Formula & Space group & Case & Method & Remark & Result \\
\hline
m-ZrO2 & - & Sn incorporated on the Zr sublattice, charge -1, spin 1/2, about C1 symmetry, nucleus: Sn with 6 O at 2.07 to 2.37 Å, part of the defect and with the most spin & r2SCAN on HSE06 geometries & this charge is never the stable one; the isotropic part lacks core polarization & isotropic ¹¹⁹Sn hyperfine coupling a -25424 MHz; axial ¹¹⁹Sn hyperfine coupling b (A∥ = a + 2b) -61.0 MHz \\
gaseous AsH2(hmds) & - & name: (bis(trimethylsilyl)amino)arsine & binary-encounter-Bethe (BEB) theory on Hartree-Fock orbitals with an ωB97M-V threshold & not checked against measurements & total electron-impact ionization cross section at 10 eV 0.298 Å²; total electron-impact ionization cross section at 12 eV 1.14 Å²; total electron-impact ionization cross section at 15 eV 3.71 Å²; total electron-impact ionization cross section at 20 eV 10.8 Å²; total electron-impact ionization cross section at 30 eV 20.7 Å²; total electron-impact ionization cross section at 50 eV 28.5 Å² \\
Si2N2O & Cmc2_1 & C interstitial defect, in the lowest form on its migration path & GGA-PBEsol & a rival form or path lies close; not checked against measurements & relaxation volume (charge -2, Fermi level at the valence band top) 13.7 Å³; relaxation volume (charge -2, Fermi level at the conduction band bottom) -7.1 Å³ \\
O vacancy with added 2 H near the interface of SiO2 on Si(001) (model 2) & - & 0.2 Å into the amorphous SiO2 from interface 1 & HSE & one site in one model; not checked against measurements & binding energy (positive if bound) relative to 2 separate atoms of interstitial H 5.3 Å into the amorphous SiO2 (Fermi level at the VBM of Si) 2.89 eV; binding energy (positive if bound) relative to 2 separate atoms of interstitial H 5.3 Å into the amorphous SiO2 (Fermi level at mid-gap of Si) 4.01 eV; binding energy (positive if bound) relative to 2 separate atoms of interstitial H 5.3 Å into the amorphous SiO2 (Fermi level at the CBM of Si) 4.27 eV \\
HfN & Fm-3m & Zr diffusing by the vacancy mechanism, on Hf's site, paired with a vacancy of Hf, rich limits set by the pure elements or spontaneous vacancies, ignoring other compounds & PBEsol on r2SCAN geometries & the same calculation in r2SCAN missed its lab check; diffusion in real samples may be far faster & activation energy of diffusion with equilibrium vacancies (Hf-rich) 6.80 eV; activation energy of diffusion with equilibrium vacancies (N-rich) 4.90 eV \\
Ni(tmeda)Cl2 adsorbed on Al/Ni-terminated NiAl(110) precovered with 5.5 C2H5 per nm² & - & 1.64 nm² cell, tmeda: tetramethylethylenediamine & rev-vdW-DF2 & this method missed its lab check on clean surfaces; the layer has a lower arrangement that the search missed; the search may have missed a lower arrangement of the layer & adsorption energy (negative if bound) -0.98 eV; change in adsorption energy from the clean surface (positive if weaker) 0.64 eV \\
monoclinic HfO2 & P2_1/c & Ni incorporated on the Hf sublattice, charge -2, 2 unpaired electrons, no free-carrier scattering, 1e20 defects/cm³ & HSE06 (partly with r2SCAN force constants) + T-matrix and Boltzmann transport & the same calculation in r2SCAN missed its lab check on dopants that give free carriers; leaves out scattering by the defect's spin or reorientation; the host's anharmonic force constants fit less well than usual & mean phonon-defect scattering rate from the mass change alone (1.5 THz) 0.47 ns⁻¹; mean phonon-defect scattering rate from the mass change alone (2 THz) 1.5 ns⁻¹; mean phonon-defect scattering rate from the mass change alone (3 THz) 9.5 ns⁻¹; mean phonon-defect scattering rate from the mass change alone (4 THz) 33 ns⁻¹; mean phonon-defect scattering rate from the mass change alone (6 THz) 46 ns⁻¹; mean phonon-defect scattering rate from the mass change alone (8 THz) 33 ns⁻¹ \\
TiB2 & P6/mmm & V dissolved, rich limits set by the pure elements or spontaneous vacancies, ignoring other compounds & PBEsol on r2SCAN geometries & not checked against measurements; may not be converged with the cell's size; this route is in doubt & equilibrium activation energy of diffusion as an interstitial, from its most stable site (Ti-rich) 9.59 eV; equilibrium activation energy of diffusion as an interstitial, from its most stable site (B-rich) 12.98 eV \\